compound  symmetry  functional  result
AgInSeS  I212121  r²SCAN  volume 26.2 Å³/atom
CdZnCl4  C2/m  r²SCAN+rVV10  energy of formation -1.41 eV/atom